Task: estimate the HSE06 (partly with r²SCAN force constants) + T-matrix and Boltzmann transport result for Co substituting for Zn (Co_Zn) in indium gallium zinc oxide (R3m) (modeled as ordered, net defect charge +1 e, 2S = 4, defects at 1 × 10²⁶ m⁻³, scattering by free carriers omitted) (remark: the same calculation in r2SCAN missed its lab check on dopants that give free carriers; the defect's scattering is probably a little low; leaves out scattering by the defect's spin or reorientation; the change in the bonds probably reaches beyond the atoms calculated; the real, disordered material conducts heat much less well).
Answer: average phonon-defect relaxation rate 1/τ at 0.5 THz, force-constant change only 0.0045 ns⁻¹, average phonon-defect relaxation rate 1/τ at 1 THz, force-constant change only 0.093 ns⁻¹, average phonon-defect relaxation rate 1/τ at 1.5 THz, force-constant change only 0.77 ns⁻¹, average phonon-defect relaxation rate 1/τ at 2 THz, force-constant change only 5.2 ns⁻¹, average phonon-defect relaxation rate 1/τ at 3 THz, force-constant change only 31 ns⁻¹ and average phonon-defect relaxation rate 1/τ at 4 THz, force-constant change only 27 ns⁻¹